r²SCAN predicts that the (001) surface of ZrTi₄N₅ (space group Immm) (film 15.1 angstroms in thickness) (remark: doubtful: it includes the strain energy of another functional's geometry) has a specific surface energy of 2.87 J/m2. PBE gives the (11-20) surface of AuPdSn₂ (space group P-3m1) (film 6.3 angstroms in thickness) a specific surface energy of 0.75 J/m2. PET-OMat-S (machine-learned potential) predicts that the (110) surface of Fe₂CoNiB₂ (space group Fmm2) (film 5.3 angstroms in thickness) has a specific surface energy of 2.51 J/m2. PW91 gives the (110) surface of InN (space group F-43m) (10.7 Å film) (remark: doubtful: it includes the strain energy of another functional's geometry) a specific surface energy of 1.27 J/m2. PET-MAD-S 1.6 (machine-learned potential) gives the (110) surface of chalcopyrite silver indium telluride (film 4.6 angstroms in thickness) a specific surface energy of 0.25 J/m2. PBE gives the (100) surface of Al₂SeS (space group Pmn2₁) (film 5.6 angstroms in thickness) a specific surface energy of 0.61 J/m2. PBEsol gives the (110) surface of ferroelectric sodium nitrite (film 14.8 angstroms in thickness) a specific surface energy of 0.12 J/m2. PBEsol+D3(BJ) predicts that the (100) surface of BaBiO₂Cl (space group Cmcm) (film 5.8 angstroms in thickness) (remark: doubtful: it includes the strain energy of another functional's geometry) has a specific surface energy of 1.07 J/m2. PBE gives the (110) surface of zinc-blende InSb (space group F-43m) (13.7 Å film) (remark: doubtful: it includes the strain energy of another functional's geometry) a specific surface energy of 0.34 J/m2. r²SCAN gives the (100) surface of insoluble anhydrite (calcium sulphate) (film 10.5 angstroms in thickness) a specific surface energy of 0.35 J/m2. PBE gives the (110) surface of CaMgGe (space group F-43m) (film 19.2 angstroms in thickness) a specific surface energy of 0.70 J/m2. r2SCAN+D3(BJ) predicts that the (001) surface of In3GaBi4 (space group I-42m) (14.7 Å film) (remark: doubtful: it includes the strain energy of another functional's geometry) has a specific surface energy of 0.28 J/m2.